Simulation summary

Sc$_{3}$ZnGa$_{3}$Ge$_{2}$ in P$\bar{6}$2m / r2SCAN / ρ$_{ph}$(300 K) in the ab plane: 46.81 μΩ·cm / phonon-limited resistivity along the c axis at 300 K: 48.48 μΩ·cm / EPC constant λ: 0.384 / mean free path l$_{e}$ of conduction electrons at 300 K: 5.262 nm
Sc$_{2}$GaSi$_{2}$ in P4/mbm / r2SCAN / ρ$_{ph}$(300 K) in the ab plane: 26.08 μΩ·cm / phonon-limited resistivity along the c axis at 300 K: 26.82 μΩ·cm / EPC constant λ: 0.302 / mean free path l$_{e}$ of conduction electrons at 300 K: 8.242 nm
SrPdAu4 in P-6m2 / r2SCAN / ρ$_{ph}$(300 K) in the ab plane: 14.86 μΩ·cm / phonon-limited resistivity along the c axis at 300 K: 10.87 μΩ·cm / EPC constant λ: 0.279 / mean free path l$_{e}$ of conduction electrons at 300 K: 14.51 nm
NbZn$_{2}$ in P6/mmm / r2SCAN / ρ$_{ph}$(300 K) in the ab plane: 65.22 μΩ·cm / phonon-limited resistivity along the c axis at 300 K: 17.07 μΩ·cm / EPC constant λ: 0.271 / mean free path l$_{e}$ of conduction electrons at 300 K: 8.419 nm
Ba in Im$\bar{3}$m, (001) plane strained biaxially by +1.5% / PBEsol / ρ$_{ph}$(300 K) in the ab plane: 31.03 μΩ·cm / phonon-limited resistivity along the c axis at 300 K: 31.43 μΩ·cm / EPC constant λ: 0.269 / mean free path l$_{e}$ of conduction electrons at 300 K: 9.289 nm; vs measured: unstrained Ba (Im-3m): resistivity = 34.3 μΩ cm (300 K); unstrained Ba (bcc, Im-3m): resistivity = 34 μΩ cm (300 K)
WNb in R3 / PBEsol / ρ$_{ph}$(300 K) in the ab plane: 66.28 μΩ·cm / phonon-limited resistivity along the c axis at 300 K: 64.50 μΩ·cm / EPC constant λ: 0.564 / mean free path l$_{e}$ of conduction electrons at 300 K: 2.856 nm
Nb$_{3}$B$_{2}$ in P4/mbm, same cell size and shape as V$_{3}$B$_{2}$ / PBEsol / ρ$_{ph}$(300 K) in the ab plane: 6.484 μΩ·cm / phonon-limited resistivity along the c axis at 300 K: 3.907 μΩ·cm / EPC constant λ: 0.218 / mean free path l$_{e}$ of conduction electrons at 300 K: 21.30 nm
Ti$_{2}$ZnAl in I4/mmm / r2SCAN / ρ$_{ph}$(300 K) in the ab plane: 20.45 μΩ·cm / phonon-limited resistivity along the c axis at 300 K: 40.06 μΩ·cm / EPC constant λ: 0.378 / mean free path l$_{e}$ of conduction electrons at 300 K: 4.704 nm